Simulation summary

formula, case, theory, remark, initial-state Zn 1s binding-energy shift (relative to its element's mean in the defect-free film) [eV], initial-state Zn 1s binding-energy shift (relative to the same atom without the defect) [eV]
glassy InGaZnO₄, "Zn atom (bonded to 5 O; 3.88 Å from the defect) at an O vacancy holding two H (charge +2; as one H on metal and a hydroxyl; the missing O was bonded to 2 In and 1 Ga; nearest metals Ga at 1.8 Å, In at 2.1 Å, In at 3.0 Å, Ga at 3.7 Å and Ga at 3.7 Å)", DFT (r2SCAN), "not checked against measurements; a learned potential made the glass; without the cell's charged background, about 0.2 eV higher per unit of positive charge; with the core hole its sign may differ", 0.21, 0.17